Calculated properties

Ni2Ti2GeSi(100) surface (Pmn21), 7.4 Å thick film | DFT-PBE | surface energy per unit area 2.3 J m-2
B2 TiRu(110) surface (Pm-3m), 6.5 Å thick film | SevenNet-0 (machine-learned potential) | surface energy per unit area 1.8 J m-2